monoclinic Ge4Se2SnTe3(010) slab (space group Cm), thickness t = 4.1 Å / GGA-PBEsol / mean NN distance 2.680 Å / extent of the slab's atomic coordinates along the surface normal 2.404 Å / minimum interatomic distance 2.543 Å
PtPdSi (space group Amm2) / GGA-PBE / ΔEf -0.62 eV/atom
rhombohedral Al2AsP(11-20) slab (space group R3m), thickness t = 3.9 Å / HSE06@PBE / calculated Eg^dir 3.013 eV
orthorhombic Ge2IrNi(100) slab (space group Pmn2_1), thickness t = 3.6 Å / GGA-PBEsol / calculated energy gap 0.00 eV